Simulation summary

We ran GLLB-SC on the (10-10) surface of wurtzite ZnSe (P63mc) (3.5 Å film) and found that its theoretical minimum direct band gap is 3.900 eV. Experimentally, bulk ZnSe (wurtzite, P63mc) has a band gap of 2.8 eV (0 K, direct).
We ran DFT-r2SCAN on rhombohedral Pb2STe(11-20) surface (R-3m) (film thickness 4.4 Å) and found that its theoretical minimum direct band gap is 1.935 eV.
We ran DFT-PBE on R8 germanium and found that its DOS near E_F (about ±0.2 eV) is 0.137 states/eV per atom.
When a (001) slab of monoclinic hafnium titanate (HfTiO4) (P2/c) (film thickness 10.1 Å) is calculated with DFT-HSE06, the ionization potential is 6.99 eV.
We ran DFT-r2SCAN on a sheet of Bi2Sb4Te9 and found that its ionization potential is 5.27 eV.
We ran DFT-r2SCAN on tetragonal Pd5Ti3(110) surface (P4/mmm) (film thickness 11.7 Å) (remark: doubtful: it includes the strain energy of another functional's geometry) and found that its surface energy σ is 1.65 J/m2.
We ran RPBE on monoclinic AlGaS3(100) surface (C2/m) (film thickness 15.1 Å) and found that its theoretical minimum direct band gap is 1.730 eV.
We ran PET-OMat-S+D3(BJ) (machine-learned potential) on a substitutional mercury impurity at the aluminum site (site 4 of 4) in monoclinic Al2GaN3 (Cm) (substitution level 1/12) and found that its energy of substitution is 6.69 eV.
When orthorhombic Al2PtTa(010) surface (Pmc21) (film thickness 5.7 Å) is calculated with DFT-r2SCAN, the work function φ is 3.95 eV.
When a substitutional carbon impurity at the nitrogen site (next to 1 Ge and 2 Si) in hexagonal Ge3N8Si3 (P-6) (substitution level 1/24) is calculated with DFT-r2SCAN, the energy of substitution is 3.05 eV.
When tetragonal FeNi3 (I4/mmm) is calculated with LAK, the DOS near E_F (about ±0.4 eV) is 0.669 states/eV per atom, the degree of spin polarisation around E_F is -66.77 % and the largest single-site spin moment (m_max) is 3.187 Bohr magnetons. In experiments on FeNi3 (Cu3Au type, Pm-3m), the ordered moment is 2.99 μB (for Fe, ordered state).
We ran DFT-PBEsol on S substituting for Cl (site 3 of 3) in Cs5RbCl6 (P-3m1) (1 in 18) and found that its total spin magnetic moment of the cell is 1 Bohr magnetons.
When LaRhSi3 (I4mm) is calculated with DFT-PBE, the V/N is 18.2 Å³/atom.
When cubic Li3Mg5 (Im-3m) is calculated with MEAM (force field), the bulk modulus B_0 is 20 GPa.
We ran DFT-PBEsol on CuPt-ordered AsGa2Sb(11-20) surface (R3m) (film thickness 6.3 Å) and found that its mean nearest-neighbour (NN) spacing is 2.507 Å, its distance between the top and bottom atomic planes of the slab is 4.874 Å and its minimum distance between any two atoms is 2.443 Å.
When the (11-20) surface of wurtzite AgBr (P63mc) (13.1 Å film) is calculated with DFT-r2SCAN, the ionization potential is 6.42 eV. In the lab, AgBr (Fm-3m) shows an ionisation energy of 6 eV (photoemission threshold).